With PBEsol on r2SCAN+rVV10 geometries, we obtain for a shorted capacitor of polar (Pca21) Hf0.5Zr0.5O2 (111) between Rh(111) electrodes (6 cation planes thick, ordered alloy, fcc Rh strained to fit the film, abrupt single-domain model, polarization counted from cubic fluorite, with 1/2 O added for each outermost cation at its top interface, polarized toward the top interface) (remark: not checked against measurements; includes any change in the interface's reconstruction) a relative formation energy ΔEf (stoichiometric interface as zero, O₂ reservoir at 0 K, uncorrected) of -2.32 eV per O added.

Calculations on the reaction Si-CH3 + H2S → Si-SH + CH4 of one molecule with one Si-CH3 bond in low-k organosilicate glass (SiCOH) with a 1:3 CH3:Si ratio (Si₃₀C₁₀O₅₅H₃₀ supercell) (one bond chosen for product stability, 1.84 Å long, coordination 3 O + 1 C at the attacked Si and 3 H + 1 Si at the leaving C, angles to the bond at that C 110°, 111°, 112°) with rev-vdW-DF2 on r2SCAN+rVV10 geometries (remark: not checked against measurements; the glass is a bond-switching model) yield a reactant complex energy with respect to the isolated molecule and the empty glass of -0.47 eV.

Calculations on Ni substituting for Ti in cubic RuTi intermetallic [Pm-3m] with r²SCAN yield a net Bader charge of nickel of 0.00 e, a Ni magnetic moment of 1.16 μB, a relaxation volume of -3.4 Å^3, a nearest Ni–Ru separation of 2.68 angstrom and a nearest Ni–Ti separation of 2.98 angstrom.

Calculations on an O atom (neighbours Zn at 1.89 Å (which has 4 O), In at 2.01 Å (5 O), In at 2.12 Å (6 O)) in amorphous mixed oxide of indium, gallium and zinc in the atomic proportions 1:4:1 (undefected host, quenched structure no. 5, broadening width 1 eV, energies corrected to reproduce the experimental peak in ZnO) with LAK with a full core hole on r2SCAN geometries (remark: such values missed their lab check; a learned potential made the glass) yield an O K-edge onset energy (σ = 0.25 Mb) of 531.34 eV, a centroid energy of the O K-edge absorption spectrum between 528 and 548 eV of 538.40 eV, a position of the 1st of 4 absorption peaks at the O K edge of 533.4 eV, an energy position of oxygen K-edge XANES peak 2 of 4 of 537.0 eV, an O K-edge XANES peak position (peak 3 of 4) of 541.4 eV and a position of the 4th of 4 absorption peaks at the O K edge of 547.0 eV.

Calculations on cerium-doped ZrO₂, antipolar orthorhombic phase (Pbca), dopant concentration 6.25% of cation sites (epitaxially strained to the (001) plane of the polar phase at +2% biaxial strain, in its own lowest-energy orientation, single Zr₃₀Ce₂O₆₄ SQS) with LDA (remark: not checked against measurements) yield a ΔE vs. polar Pca21 film of -16.0 meV per formula unit.

With RPBE//r2SCAN+rVV10, we obtain for the reaction O-H* + (O)2SiH2* → (O)3SiH* + H2 (later ligand exchange; following O-H* + SiH2Cl2 → O-SiH2Cl* + HCl and then O-H* + O-SiH2Cl* → (O)2SiH2* + HCl; the grafted Si is bonded to two O of the surface) on (0001) surface of α-Al₂O₃, hydroxylated with 15.3 bridging OH per nm² (1.37 nm² supercell) (remark: r2SCAN+rVV10 missed its lab check on barriers) an activation energy Ea of 1.32 eV and a reverse activation energy relative to the adsorbed products of 1.71 eV.

Calculations on calcium and hafnium co-doped AlN, hexagonal BN-like polymorph with planarity enforced, 8.33% and 8.33% of cation sites respectively (in-plane cell vectors of the wurtzite phase's (0001) plane scaled by +3% biaxial strain, one special quasi-random Al₄₀Ca₄Hf₄N₄₈ cell) with r2SCAN+rVV10 (remark: not checked against measurements) yield a unit-cell parameter a of 3.299 angstrom and a unit-cell edge c of 4.391 angstrom.

With r2SCAN on HSE06 geometries, we obtain for Hf on In's site next to Zn on Ga's site in InGaZnO4 [P2/m] (Ga and Zn ordered in rows, charge +1, spin 1/2, on the In site with 6 O at a mean 2.19 Å, about Cs symmetry, nucleus: Zn with 5 O at 1.96 to 2.20 Å, 2.05 Å from the atom with the most spin, mean of 2 alike) (remark: the isotropic part lacks core polarization) a ⁶⁷Zn isotropic hyperfine interaction A_iso of -12.9 MHz and an axial component (A∥ − A_iso)/2 of the ⁶⁷Zn hyperfine tensor of -1.01 MHz.

Calculations on a single S adatom on Rh(110) with transition-state theory on PBEsol (remark: the same calculation in r2SCAN+rVV10 missed its lab check on barriers) yield a rate constant k_hop(25 °C) per path, easiest direction of 57000 s⁻¹, a rate constant k_hop(100 °C) per path, easiest direction of 1.8e+06 s⁻¹, a rate constant k_hop(250 °C) per path, easiest direction of 9.4e+07 s⁻¹ and a rate constant k_hop(400 °C) per path, easiest direction of 8.3e+08 s⁻¹.

With HSE06 ΔSCF on r2SCAN geometries, we obtain for an amorphous mixed oxide of indium, gallium and zinc in the atomic proportions 2:1:3 (non-defective cell, melt-quench realization 6) (remark: such values missed their lab check; a learned potential made the glass) a shift in the average binding-energy separation (O 1s minus In 3d) with respect to crystalline In₂O₃ of 0.05 eV, a change in the average O 1s − Ga 2p binding energy difference relative to crystalline β-Ga₂O₃ of -0.52 eV and a shift in the average binding-energy separation (O 1s minus Zn 2p) with respect to crystalline ZnO of -0.41 eV.

Calculations on the recoil ejection of HfF from the surface of amorphous HfO2 with 6.7 OH per nm², then modified (OH replaced by F: 5.0 per nm²) (kick along the outward normal to the group HfF as a whole with ligands that it shared with its neighbours, which has 5 Hf-O and 1 F-Hf bonds to the surface and whose Hf lies 4.36 Å below the highest atom, 1.19 nm² cell at 0 K, one trajectory after a recoil of 26.71 eV) with r2SCAN molecular dynamics (remark: may be off, as the trajectory didn't conserve energy well; a learned potential made the glass) yield a polar ejection angle θ of HfF₂O at the moment of escape of 43 degrees, a surface-parallel component of the HfF₂O translational energy at escape of 0.99 eV, a kinetic energy of the HfF₂O group about its centre of mass as it comes free of 1.46 eV, a slab KE as the HfF₂O fragment clears the surface of 5.14 eV and a largest slab-atom displacement at the moment the ejected HfF₂O comes clear of 5.21 angstrom.

With PBEsol on r2SCAN geometries, we obtain for an Sr atom dissolved interstitially in amorphous SiBCN with 8% H content (electron chemical potential at midgap) (remark: not checked against measurements; the glass is a bond-switching model; no lower charge was tried; the guest binds to a flaw of the glass in some cells; this method may prefer other sites) a q of the most stable charge state of 0.00 e.